First-principles data

ordered Mg0.5Hg0.5S [R3m, rhombohedral]
functional: r²SCAN with spin–orbit coupling
remark: The undoped crystal's own electrons and holes change the coefficient by 10 μV/K or more up to 10¹⁸ per cm³ at 900 K, and the second set's often at heavier doping and lower temperature too. Those values hang on the gap, and on giving electrons and holes the same relaxation time. r2SCAN usually makes a gap too narrow. HSE06 gives these bands a gap of 1.68 eV
600 K intrinsic carrier concentration: 7e+14 per cm³
900 K intrinsic carrier concentration: 4.8e+16 per cm³

Pd3Ga7 [Im-3m, cubic]
functional: r²SCAN with spin–orbit coupling
remark: The undoped crystal's own electrons and holes change the coefficient by 10 μV/K or more up to 10²¹ per cm³ at 300 K, up to 10²¹ at 600 K and up to 10²¹ at 900 K, and the second set's often at heavier doping and lower temperature too. Those values hang on the overlap, and on giving electrons and holes the same relaxation time. HSE06 gives these bands no gap
300 K intrinsic carrier concentration: 2.6e+21 per cm³
600 K intrinsic carrier concentration: 2.7e+21 per cm³
900 K intrinsic carrier concentration: 2.7e+21 per cm³

Bi3ScS6 [P21/m, monoclinic]
functional: r²SCAN with spin–orbit coupling
remark: The undoped crystal's own electrons and holes change the coefficient by 10 μV/K or more up to 10¹⁹ per cm³ at 900 K, and the second set's often at heavier doping and lower temperature too. Those values hang on the gap, and on giving electrons and holes the same relaxation time. r2SCAN usually makes a gap too narrow. HSE06 gives these bands a gap of 1.07 eV
600 K intrinsic carrier concentration: 5.4e+16 per cm³
900 K intrinsic carrier concentration: 1.4e+18 per cm³

AgCuIn2Sn2S8 [Imm2, orthorhombic]
functional: HSE06 with spin–orbit coupling
900 K intrinsic carrier concentration: 2.5e+16 per cm³

Y3AlC3 [Pmma]
functional: HSE06 with spin–orbit coupling
300 K intrinsic carrier concentration: 3.2e+21 per cm³
600 K intrinsic carrier concentration: 3.2e+21 per cm³
900 K intrinsic carrier concentration: 3.3e+21 per cm³

Sr3Co(CN)3 [P63/m, hexagonal]
functional: r²SCAN with spin–orbit coupling
remark: The undoped crystal's own electrons and holes change the coefficient by 10 μV/K or more up to 10¹⁸ per cm³ at 900 K, and the second set's often at heavier doping and lower temperature too. Those values hang on the gap, and on giving electrons and holes the same relaxation time. r2SCAN usually makes a gap too narrow. HSE06 gives these bands a gap of 1.68 eV
900 K intrinsic carrier concentration: 2e+17 per cm³

kesterite Ag2ZnGeS4
functional: r²SCAN with spin–orbit coupling
900 K intrinsic carrier concentration: 9e+15 per cm³

Zr3Pd4Bi2Sb2 [I-42m, tetragonal]
functional: r²SCAN with spin–orbit coupling
remark: The undoped crystal's own electrons and holes change the coefficient by 10 μV/K or more up to 10¹⁸ per cm³ at 600 K and up to 10¹⁹ at 900 K, and the second set's often at heavier doping and lower temperature too. Those values, of which some even have their sign reversed, hang on the gap, and on giving electrons and holes the same relaxation time. HSE06 gives these bands a gap of 0.58 eV
300 K intrinsic carrier concentration: 1.6e+15 per cm³
600 K intrinsic carrier concentration: 5.6e+17 per cm³
900 K intrinsic carrier concentration: 6.3e+18 per cm³